Formula; Case; Method; Remark; Result
amorphous phase of In-Ga-Zn-O with 10:1:1 cation stoichiometry; "O atom (bonded to 3 In; 2.66 Å from the defect) at an O vacancy with one H 3.6 Å away (charge -1; as H on metal; the missing O was bonded to 3 In and 1 Zn; the metals nearest to the vacant site are In at 1.7 Å, In at 2.0 Å, In at 2.3 Å, In at 3.5 Å and In at 3.9 Å)"; DFT (r2SCAN); "not checked against measurements; a learned potential made the glass; it may ionize in a larger cell; metals trap two of the electrons, and in HSE06 such forms are almost never as stable as charge +1; without the cell's charged background, about 0.2 eV higher per unit of positive charge; with the core hole its sign may differ"; "O 1s binding energy shift in the initial-state approximation, relative to the O mean in the pristine film -0.12 eV; defect-induced initial-state shift in the O 1s binding energy of the same atom -0.13 eV"
third intermediate in the aqueous cleavage of the Ge-Ge bond of Ge(OH)3-GeH3 (a cluster model of germanium) by water (helped by H3PO4); "3 further explicit waters, etchant at 1 mol/L, associative path; at this point: adduct"; B3LYP-D4/C-PCM; -; length of the Ge–Ge bond to the leaving group 2.438 Å
amorphous indium gallium oxide with an atomic In:Ga ratio of 1:1; "H atom (neighbours Ga at 1.60 Å (which has 2 O), In at 2.02 Å (5 O); nearest O at 2.36 and 2.43 Å) at an O vacancy with one H 2.4 Å away (charge -1; as H on metal; the missing O was bonded to 1 In and 2 Ga; the metals nearest to the vacant site are Ga at 1.3 Å, In at 1.9 Å, Ga at 2.2 Å, Ga at 3.6 Å and In at 3.6 Å)"; LAK on r2SCAN geometries; "such values missed their lab check, which had only other elements; a learned potential made the glass; metals trap two of the electrons, and in HSE06 such forms are almost never as stable as charge +1"; "NQCC C_Q for ²H 0.096 MHz; EFG tensor asymmetry 0.05"
reaction 7 AlH3(N(CH3)3)(g) + 3 [CuCl]3(g) → Cu9Al4(s) + 3 AlCl3(g) + 7 N(CH3)3(g) + 21/2 H2(g); -; ωB97M(2) with measured sublimation enthalpies and rev-vdW-DF2's formation energy of the solid; the same calculation in ωB97M-V missed its lab check; change in enthalpy on reaction, ΔH, at 298 K -9.85 eV
low-density a-InGaZnO₄ model with ρ = 5.24 g·cm⁻³; "O atom (of a hydroxyl; neighbours Ga at 1.88 Å (which has 4 O), In at 2.18 Å (6 O); H at 0.969 Å; 0.97 Å from the defect) at interstitial H (charge +1; as a hydroxyl; nearest metals Ga at 2.4 Å, In at 2.6 Å, Zn at 2.7 Å, Ga at 2.9 Å and Zn at 3.4 Å), 1 eV broadening, energy scale calibrated to ZnO's measured peak"; r2SCAN with a full core hole; "such values missed their lab check; a learned potential made the glass"; "O K-edge absorption onset at a cross section of 0.25 Mb 533.76 eV; centroid energy of the O K-edge absorption spectrum between 528 and 548 eV 539.44 eV; O K-edge XAS peak position (1st of 3 peaks) 535.9 eV; energy position of oxygen K-edge XANES peak 2 of 3 540.2 eV; energy of the 3rd of 3 peaks in the O K-edge XAS spectrum 546.4 eV"
bilayer of GaSe-type GaInS2 (S-In-Ga-S from the bottom) on GaSe-type GaInS2 (S-Ga-In-S from the bottom) sliding from AbbA BaaB to AbbA CbbC stacking; sites lettered from the bottom, anions in capitals; r2SCAN+rVV10; not checked against measurements; "in-plane lattice constant held at the single-layer value 3.709 Å; magnitude of the electrostatic potential step across a lone GaSe-type GaInS2 layer on this lattice 0.405 V; interlayer binding energy (in AbbA BaaB stacking) 15.33 meV/Å²; ΔEs per unit cell, starting from AbbA BaaB stacking 16.79 meV per unit cell; sliding barrier per area (out of AbbA BaaB stacking) 1.409 meV/Å²; sliding energy barrier out of the AbbA CbbC stacking 11.01 meV per unit cell"
amorphous indium gallium oxide with an atomic In:Ga ratio of 1:5; "Ga atom (with a share of the trapped electrons; neighbours O at 1.90, 1.95 and 2.04 Å; nearest metal In at 2.66 Å; 2.61 Å from the defect) at interstitial H (charge -1; as a hydroxyl; nearest metals Ga at 2.4 Å, Ga at 2.6 Å, Ga at 2.7 Å, Ga at 2.7 Å and Ga at 2.8 Å)"; LAK on r2SCAN geometries; "such values missed their lab check; a learned potential made the glass; metals trap two of the electrons, and in HSE06 such forms are almost never as stable as charge +1"; "nuclear quadrupole coupling constant C_Q of ⁷¹Ga -37.4 MHz; EFG tensor asymmetry 0.33"
amorphous indium zinc oxide with an atomic In:Zn ratio of 5:1; "O atom (neighbours In at 2.05 Å (which has 4 O), In at 2.15 Å (5 O), In at 2.25 Å (5 O), In at 2.38 Å (6 O); 2.63 Å from the defect) at an O vacancy (charge +2; the missing O was bonded to 2 In and 2 Zn; nearest metals Zn at 2.3 Å, In at 2.4 Å, In at 2.4 Å, Zn at 2.7 Å and In at 3.8 Å)"; r2SCAN with half a core hole; "such values missed their lab check; a learned potential made the glass"; "ΔE_onset (O K-edge XAS, relative to the same atom without the defect) -0.42 eV; shift in the center of gravity of the O K-edge absorption relative to the same atom without the defect -0.32 eV"
bare (111)-oriented nickel surface; "N atom (in C2H6N; bonded to 2 C, and to 2 Ni of the surface) of the adsorbed product of the step Ti(NMe2)4 → Ti(NMe2)3* + NMe2*, coverage 1.20 per nm²"; r2SCAN+rVV10; the product may have lower forms; "bond distance R(N–C) 1.46 Å; N–Ni bond length to the surface 1.97 Å; height relative to the topmost heavy atom of the surface before adsorption 1.7 Å"
single Se atom interacting with a perfect free-standing monolayer of 1H-WS₂; at the transition state for passing through; r2SCAN+rVV10; "bonds of the sheet break open; new bonds form within the sheet"; "sheet distortion energy ΔE_dist 8.85 eV; total magnetic moment μ_tot (spin contribution) 0.00 Bohr magnetons"
metathesis reaction NiCl₂ + Zn(C₂H₅)₂ → Ni(C₂H₅)Cl + Zn(C₂H₅)Cl in the gas phase; -; PW6B95-D3(BJ)//ωB97X-D3(BJ); not checked against measurements; enthalpy of reaction at 298 K -20.9 kJ mol⁻¹
c-In₂O₃; molybdenum–vacancy defect pair (Mo_In–V_In), on the In site with 6 O neighbours at a mean 2.19 Å and the In site with 6 O neighbours at a mean 2.19 Å, net spin 0 μB at charge +2 and 1 μB at charge +1, in a metastable form at charge +1; hybrid DFT (HSE06); "one charge is never the lowest (negative U); the host also self-traps holes; such energies were too low in their lab check"; vertical PL energy, valence band hole captured by the defect at q = +1 1.01 eV